delafossite CuFeO2 in R-3m; r2SCAN+U, quasi-harmonic to first order; α<sub>V</sub>/3 (300 K, r2SCAN+U): 5.9 10⁻⁶/K; r2SCAN+U mean CLTE, 300 K to 1000 K: 7.3 10⁻⁶/K; r2SCAN+U Grüneisen parameter γ at 300 K: 0.90; αK_T at 300 K from r²SCAN+U: 2.56 MPa/K